First-principles data

Calculations on holes in CuAuSe4 in P21/m with HSE06 + SOC yield a Seebeck coefficient at 300 K (doping 1e+18 per cm³) of 453 μV/K, a Seebeck coefficient at 300 K (doping 1e+19 per cm³) of 258 μV/K, a Seebeck coefficient at 300 K (doping 1e+20 per cm³) of 92 μV/K and a Seebeck coefficient at 300 K (doping 1e+21 per cm³) of 33 μV/K.
With r²SCAN + SOC, we obtain for electrons in AsO$_4$P in Pnma a Seebeck coefficient at 300 K (doping 1e+18 per cm³) of -654 μV/K, a Seebeck coefficient at 300 K (doping 1e+19 per cm³) of -456 μV/K, a Seebeck coefficient at 300 K (doping 1e+20 per cm³) of -259 μV/K and a Seebeck coefficient at 300 K (doping 1e+21 per cm³) of -83 μV/K.
Calculations on holes in AlNaO$_8$Si$_3$ in P$\bar{1}$ with r²SCAN + SOC (remark: The holes are so heavy that they may hop rather than move in bands, which the calculation assumes) yield a Seebeck coefficient at 300 K (doping 1e+18 per cm³) of 734 μV/K, a Seebeck coefficient at 300 K (doping 1e+19 per cm³) of 535 μV/K, a Seebeck coefficient at 300 K (doping 1e+20 per cm³) of 338 μV/K and a Seebeck coefficient at 300 K (doping 1e+21 per cm³) of 146 μV/K.
Calculations on holes in ordered Mg$_{0.25}$Cd$_{0.25}$Zn$_{0.5}$Te in I$\bar{4}$2m with r²SCAN + SOC yield a Seebeck coefficient at 300 K (doping 1e+18 per cm³) of 472 μV/K, a Seebeck coefficient at 300 K (doping 1e+19 per cm³) of 283 μV/K, a Seebeck coefficient at 300 K (doping 1e+20 per cm³) of 122 μV/K and a Seebeck coefficient at 300 K (doping 1e+21 per cm³) of 35 μV/K.
With r²SCAN + SOC, we obtain for holes in ThNBr (thorium nitride bromide) in P4/nmm a Seebeck coefficient at 300 K (doping 1e+18 per cm³) of 703 μV/K, a Seebeck coefficient at 300 K (doping 1e+19 per cm³) of 504 μV/K, a Seebeck coefficient at 300 K (doping 1e+20 per cm³) of 307 μV/K and a Seebeck coefficient at 300 K (doping 1e+21 per cm³) of 119 μV/K.
With HSE06 + SOC, we obtain for holes in NaO$_6$ScSi$_2$ pyroxene a Seebeck coefficient at 300 K (doping 1e+18 per cm³) of 594 μV/K, a Seebeck coefficient at 300 K (doping 1e+19 per cm³) of 397 μV/K, a Seebeck coefficient at 300 K (doping 1e+20 per cm³) of 211 μV/K and a Seebeck coefficient at 300 K (doping 1e+21 per cm³) of 86 μV/K.
With HSE06 + SOC, we obtain for holes in As$_2$Se$_2$Te in R$\bar{3}$m a Seebeck coefficient at 300 K (doping 1e+18 per cm³) of 514 μV/K, a Seebeck coefficient at 300 K (doping 1e+19 per cm³) of 319 μV/K, a Seebeck coefficient at 300 K (doping 1e+20 per cm³) of 149 μV/K and a Seebeck coefficient at 300 K (doping 1e+21 per cm³) of 54 μV/K.
Calculations on holes in CaCO$_3$ (calcium carbonate) in P321 with HSE06 + SOC yield a Seebeck coefficient at 300 K (doping 1e+18 per cm³) of 761 μV/K, a Seebeck coefficient at 300 K (doping 1e+19 per cm³) of 563 μV/K, a Seebeck coefficient at 300 K (doping 1e+20 per cm³) of 365 μV/K and a Seebeck coefficient at 300 K (doping 1e+21 per cm³) of 175 μV/K.
With r²SCAN + SOC, we obtain for electrons in CuCl in Pa-3 (remark: The undoped crystal's own electrons and holes change the coefficient by 10 μV/K or more up to 10¹⁸ per cm³ at 900 K, and the second set's often at heavier doping and lower temperature too. Those values hang on the gap, and on giving electrons and holes the same relaxation time. r2SCAN usually makes a gap too narrow. HSE06 gives these bands a gap of 2.13 eV) a Seebeck coefficient at 300 K (doping 1e+18 per cm³) of -329 μV/K, a Seebeck coefficient at 300 K (doping 1e+19 per cm³) of -149 μV/K and a Seebeck coefficient at 300 K (doping 1e+20 per cm³) of -42 μV/K.
Calculations on electrons in rock-salt zirconium carbide with r²SCAN + SOC (remark: The undoped crystal's own electrons and holes change the coefficient by 10 μV/K or more up to 10²¹ per cm³ at 300 K, up to 10²¹ at 600 K and up to 10²¹ at 900 K, and the second set's often at heavier doping and lower temperature too. Those values hang on the overlap, and on giving electrons and holes the same relaxation time. r2SCAN can close a real gap. HSE06 gives these bands no gap) yield a Seebeck coefficient at 300 K (doping 1e+18 per cm³) of -10 μV/K, a Seebeck coefficient at 300 K (doping 1e+19 per cm³) of -10 μV/K, a Seebeck coefficient at 300 K (doping 1e+20 per cm³) of -10 μV/K and a Seebeck coefficient at 300 K (doping 1e+21 per cm³) of -11 μV/K.
With r²SCAN + SOC, we obtain for holes in N$_2$STh$_2$ in P$\bar{3}$m1 a Seebeck coefficient at 300 K (doping 1e+18 per cm³) of 640 μV/K, a Seebeck coefficient at 300 K (doping 1e+19 per cm³) of 441 μV/K, a Seebeck coefficient at 300 K (doping 1e+20 per cm³) of 244 μV/K and a Seebeck coefficient at 300 K (doping 1e+21 per cm³) of 63 μV/K.
With HSE06 + SOC, we obtain for electrons in HgCdSeS in R3m a Seebeck coefficient at 300 K (doping 1e+18 per cm³) of -172 μV/K and a Seebeck coefficient at 300 K (doping 1e+19 per cm³) of -55 μV/K.